DFT results

Y2ScSbO7 (Imma) by r2SCAN -> ε∞ 4.06, ionic permittivity 17.2, index of refraction (n) 2.02, birefringence δ 0.014, normal-incidence reflectivity from ε∞ 0.113, electronic polarizability αe 16.7 Å³ per formula unit
CsCuAlF6 (Pnma) by r2SCAN and HSE06 (remark: has imaginary modes) -> ε∞ 2.18, index of refraction (n) 1.48, birefringence δ 0.031, normal-incidence reflectivity from ε∞ 0.037, electronic polarizability αe 8.56 Å³ per formula unit, wavenumber of the highest-lying longitudinal polar phonon 700 cm⁻¹
AgCuF6 (P312) by HSE06 -> ε∞ 5.32, index of refraction (n) 2.31, birefringence δ 0.265, normal-incidence reflectivity from ε∞ 0.156, electronic polarizability αe 13.4 Å³ per formula unit
Ba3ZrTi2O9 (P-3m1) by HSE06 -> ε∞ 4.96, index of refraction (n) 2.23, birefringence δ 0.003, normal-incidence reflectivity from ε∞ 0.145, electronic polarizability αe 27.3 Å³ per formula unit
inverse spinel magnesium gallate (#91) by r2SCAN -> ε∞ 3.56, ionic permittivity 6.00, index of refraction (n) 1.89, birefringence δ 0.001, normal-incidence reflectivity from ε∞ 0.094, electronic polarizability αe 7.77 Å³ per formula unit [experiment: MgGa2O4 (spinel, Fd-3m): refractive index 1.88 (single crystal, at 600 nm, ellipsometry)]
B-Ta2O5 (C2/c) by r2SCAN -> ε∞ 5.14, ionic permittivity 27.0, index of refraction (n) 2.27, birefringence δ 0.193, normal-incidence reflectivity from ε∞ 0.150, electronic polarizability αe 11.6 Å³ per formula unit [experiment: Ta2O5 (phase not stated): electronic permittivity 4.8, refractive index 2.24 (single crystal, at 514.5 nm)]
Ba2SrB2S6 (#12) by HSE06 -> ε∞ 4.33, index of refraction (n) 2.08, birefringence δ 0.254, normal-incidence reflectivity from ε∞ 0.123, electronic polarizability αe 34.3 Å³ per formula unit
C13H14Cl2CoN2 (#44) by r2SCAN+rVV10 and HSE06 -> ε∞ 3.04, ionic permittivity 0.79, index of refraction (n) 1.74, birefringence δ 0.168, normal-incidence reflectivity from ε∞ 0.073, electronic polarizability αe 30.1 Å³ per formula unit
Cu6GeWS8 (P63mc) by r2SCAN -> ε∞ 7.17, ionic permittivity 0.86, index of refraction (n) 2.68, birefringence δ 0.003, normal-incidence reflectivity from ε∞ 0.208, electronic polarizability αe 48.5 Å³ per formula unit
C3H5NO2SZn (#19) by HSE06 -> ε∞ 3.09, index of refraction (n) 1.76, birefringence δ 0.046, normal-incidence reflectivity from ε∞ 0.075, electronic polarizability αe 11.9 Å³ per formula unit
Ca5Ta4O15 (#164) by r2SCAN (remark: has imaginary modes) -> ε∞ 4.30, index of refraction (n) 2.07, birefringence δ 0.091, normal-incidence reflectivity from ε∞ 0.122, electronic polarizability αe 38.2 Å³ per formula unit, wavenumber of the highest-lying longitudinal polar phonon 943 cm⁻¹
LaTa7O19 (P-6c2) by r2SCAN -> ε∞ 5.12, ionic permittivity 33.9, index of refraction (n) 2.26, birefringence δ 0.070, normal-incidence reflectivity from ε∞ 0.150, electronic polarizability αe 46.7 Å³ per formula unit
SnVO4 (#109) by HSE06 -> ε∞ 5.41, index of refraction (n) 2.33, birefringence δ 0.051, normal-incidence reflectivity from ε∞ 0.159, electronic polarizability αe 9.35 Å³ per formula unit
BaYAuTe2S (Cmcm) by r2SCAN and r2SCAN+rVV10 (remark: has imaginary modes) -> ε∞ 8.36, index of refraction (n) 2.89, birefringence δ 0.111, normal-incidence reflectivity from ε∞ 0.236, electronic polarizability αe 29.1 Å³ per formula unit, wavenumber of the highest-lying longitudinal polar phonon 246 cm⁻¹
melilite-type Ba2CoSi2O7 by r2SCAN+U and HSE06 -> ε∞ 2.88, ionic permittivity 5.35, index of refraction (n) 1.70, birefringence δ 0.009, normal-incidence reflectivity from ε∞ 0.067, electronic polarizability αe 16.9 Å³ per formula unit
RbSm2CuSe4 (#63) by r2SCAN and r2SCAN+rVV10 -> ε∞ 6.64, ionic permittivity 7.93, index of refraction (n) 2.58, birefringence δ 0.230, normal-incidence reflectivity from ε∞ 0.194, electronic polarizability αe 33.6 Å³ per formula unit
Na2Mg(CO3)2 (R-3) by HSE06 -> ε∞ 2.38, index of refraction (n) 1.54, birefringence δ 0.147, normal-incidence reflectivity from ε∞ 0.045, electronic polarizability αe 8.55 Å³ per formula unit [experiment: refractive index 1.605 (eitelite, at 589 nm, in the basal plane)]
BaCaGeO4 (P21/m) by HSE06 -> ε∞ 3.04, index of refraction (n) 1.74, birefringence δ 0.055, normal-incidence reflectivity from ε∞ 0.074, electronic polarizability αe 10.9 Å³ per formula unit
K2Ni(CO3)2·4H2O (#14) by HSE06 -> ε∞ 2.36, index of refraction (n) 1.54, birefringence δ 0.074, normal-incidence reflectivity from ε∞ 0.045, electronic polarizability αe 16.7 Å³ per formula unit
AuRu2O3F6 (Cm) by HSE06 -> ε∞ 6.94, index of refraction (n) 2.63, birefringence δ 1.010, normal-incidence reflectivity from ε∞ 0.202, electronic polarizability αe 27.7 Å³ per formula unit
plutonium trifluoride (#194) by HSE06 -> ε∞ 2.88, index of refraction (n) 1.70, birefringence δ 0.029, normal-incidence reflectivity from ε∞ 0.067, electronic polarizability αe 4.81 Å³ per formula unit [experiment: PuF3 (P-3c1): refractive index 1.684 (at 589 nm, in the basal plane)]
Sr5W3O14 (#9) by HSE06 -> ε∞ 3.88, index of refraction (n) 1.97, birefringence δ 0.015, normal-incidence reflectivity from ε∞ 0.107, electronic polarizability αe 36.9 Å³ per formula unit
CaFe3Si4O12 (C2) by r2SCAN+U and HSE06 (remark: has imaginary modes) -> ε∞ 3.09, index of refraction (n) 1.76, birefringence δ 0.036, normal-incidence reflectivity from ε∞ 0.075, electronic polarizability αe 21.9 Å³ per formula unit, wavenumber of the highest-lying longitudinal polar phonon 1110 cm⁻¹
Ba3S4I2 (#15) by r2SCAN and r2SCAN+rVV10 -> ε∞ 4.45, ionic permittivity 4.36, index of refraction (n) 2.11, birefringence δ 0.103, normal-incidence reflectivity from ε∞ 0.127, electronic polarizability αe 37.9 Å³ per formula unit
NaLiB4O7 (Fdd2) by HSE06 -> ε∞ 2.46, index of refraction (n) 1.57, birefringence δ 0.058, normal-incidence reflectivity from ε∞ 0.049, electronic polarizability αe 9.32 Å³ per formula unit
Hg3O2Cl2 (#14) by r2SCAN -> ε∞ 5.65, ionic permittivity 9.37, index of refraction (n) 2.38, birefringence δ 0.087, normal-incidence reflectivity from ε∞ 0.166, electronic polarizability αe 20.1 Å³ per formula unit
BaZnSnF6 (#143) by HSE06 -> ε∞ 2.70, index of refraction (n) 1.64, birefringence δ 0.066, normal-incidence reflectivity from ε∞ 0.059, electronic polarizability αe 11.6 Å³ per formula unit
BiN2F5 (Immm) by HSE06 -> ε∞ 2.08, index of refraction (n) 1.44, birefringence δ 0.034, normal-incidence reflectivity from ε∞ 0.033, electronic polarizability αe 8.66 Å³ per formula unit
AgCuHgSiS4 (#82) by r2SCAN -> ε∞ 8.02, ionic permittivity 5.78, index of refraction (n) 2.83, birefringence δ 0.185, normal-incidence reflectivity from ε∞ 0.229, electronic polarizability αe 27.7 Å³ per formula unit
HfP2O6F2 (#164) by r2SCAN and r2SCAN+rVV10 -> ε∞ 2.64, ionic permittivity 4.06, index of refraction (n) 1.62, birefringence δ 0.126, normal-incidence reflectivity from ε∞ 0.057, electronic polarizability αe 12.3 Å³ per formula unit
CuAlF6 (#148) by r2SCAN and HSE06 -> ε∞ 2.74, ionic permittivity 3.36, index of refraction (n) 1.66, birefringence δ 0.029, normal-incidence reflectivity from ε∞ 0.061, electronic polarizability αe 7.45 Å³ per formula unit
Mn3TiO8 (#186) by r2SCAN+U and HSE06 -> ε∞ 6.27, ionic permittivity 12.5, index of refraction (n) 2.50, birefringence δ 0.305, normal-incidence reflectivity from ε∞ 0.184, electronic polarizability αe 19.0 Å³ per formula unit